Computed values

| compound | symmetry | system | theory | remark | result |
|---|---|---|---|---|---|
| LaCo₂ (112̄0) surface | P6/mmm | 7.8 Å thin film | AM05 | doubtful: it includes the strain energy of another functional's geometry | surface formation energy 1.8 J m-2 |
| Ga₂Al₃As₃Sb₂ | I4̄m2 | - | HSE06 | - | V/N 25 Å³ per atom |
| Ca₃Au₄Zn₂In₂ | P3̄m1 | neutral indium on the gold site (InAu) (3-fold site), 33 atoms per supercell, pure elements as reference | N12 | doubtful: it includes the strain energy of another functional's geometry | E_f 0.6 eV |
| Ba₂LaTaO₆ | R3̄ | tellurium on the tantalum site (TeTa), sublattice concentration 1/4 | r2SCAN | doubtful | energy of substitution 8.1 eV |
| CaZnAs (010) surface | C2/m | 8.4 Å thin film | r²SCAN+rVV10 | - | calculated Eg 0.7 eV |
| Ba₂CaB₂S₆ (100) surface | C2/m | 14.9 Å thin film | HSE06 | - | ionization energy 4.9 eV |
| strontium tellurate | - | (100)-cut slab, ca. 8 Å thick, outermost oxygen exchanged for selenium | PBEsol | - | EA 5.0 eV |
| delafossite silver aluminum oxide | R3̄m | ruthenium on the silver site (RuAg), sublattice concentration 1/7 | PBEsol | - | total spin magnetic moment of the cell 3 μ_B |
| K₄ZnSb₂ | R3̄m | - | MACE-MPA-0 (machine-learned potential) | without LO-TO splitting | highest Γ-point phonon frequency 270 cm^-1 |
| Mg2Cd3Zn3S8 | Pm | neutral Cd vacancy (site 1 of 3), 32-atom cell | r²SCAN+D3(BJ) | doubtful: the moment doesn't fit the electron count, so bands are partly filled on this k-mesh | total spin magnetic moment of the cell 1.778 μ_B; maximum local spin moment 0.303 μ_B |
| BaSrCaLaTe₄ | P2/m | - | PET-OMAD-S (machine-learned potential) | - | V/N 35 Å³ per atom |
| MnCuGa | P6₃/mmc | iron on the copper site (FeCu), sublattice concentration 1/12 | PBEsol | - | cell length a 4.082 angstrom; cell length c 5.236 angstrom; average of the 11 shortest interatomic distances from the doping site 2.554 angstrom; lattice volume change on a per-atom basis -0.582 % |
| PbHgSSe | P3m1 | - | PET-MAD-S 1.6 (machine-learned potential) | - | modulus of rigidity (Hill average) 12.22 GPa; E_Hill 33.49 GPa; elastic tensor component C11 62.85 GPa; elastic tensor component C12 32.31 GPa; elastic tensor component C13 32.24 GPa; elastic tensor component C33 66.56 GPa |
| Sr₂Cu₃Ga₄Ge | P4̄m2 | indium on the germanium site (InGe), sublattice concentration 1/4 | MACE-MPA-0 (machine-learned potential) | - | energy of substitution 0.2 eV |
| V₄CuTe₈ | F4̄3m | - | PBEsol | without LO-TO splitting | highest Γ-point phonon frequency 280 cm^-1 |
| Pb₄Sn₃Se₂Te₅ | Cm | neutral tin monovacancy (VSn) (site 3 of 3), 42 atoms per supercell, pure elements as reference | HSE06 | doubtful: it includes the strain energy of another functional's geometry | E_f 0.7 eV |
| Ru₂Si | Pnma | - | PBEsol | - | formation enthalpy -0.4 eV/atom |
| Ni₆GaAl₅ (010) surface | Cmmm | 12.2 Å thin film | r2SCAN | - | density of states N(E) averaged over approximately EF ± 0.2 eV 0.441 states/eV per atom |
| MgHfCuZn (110) surface | F4̄3m | 4.5 Å thin film | r2SCAN | - | density of states N(E) averaged over approximately EF ± 0.2 eV 0.568 states/eV per atom |
| B11 TiAu | P4/nmm | scandium on the gold site (ScAu), sublattice concentration 1/16 | r²SCAN+SOC | doubtful: it includes the strain energy of another functional's geometry | energy of substitution 1.0 eV |
| ZrGe₃O₈ | P2 | - | r2SCAN | - | modulus of rigidity (Hill average) 85.85 GPa; E_Hill 229.5 GPa; GeO₂–ZrO₂ mixing energy (Pbcn endmembers as reference) 46.90 meV/atom; Poisson's ratio (Voigt–Reuss–Hill average) 0.336; longitudinal acoustic velocity (polycrystalline average) 7.556 km s⁻¹; polycrystalline transverse sound velocity 3.752 km s⁻¹ |
| brannerite UTi₂O₆ | - | - | PBEsol+U+SOC | - | maximum local spin moment 1.646 μ_B; maximum on-site orbital magnetic moment (absolute value) 2.764 μ_B |
| Li₂HOCl | P4mm | - | vdW-DF2 | - | calculated widest gap in the density of states around EF 5.577 eV; calculated gap between the highest occupied and lowest unoccupied levels 5.577 eV |
| Cs₂AuBr₇ | I4/mmm | neutral bromine monovacancy (VBr) (next to 1 Br), simulation box of 30 atoms | HISS | - | calculated widest gap in the density of states around EF 1.390 eV; calculated gap between the highest occupied and lowest unoccupied levels 0.077 eV; total spin magnetic moment of the cell 1 μ_B; maximum local spin moment 0.389 μ_B |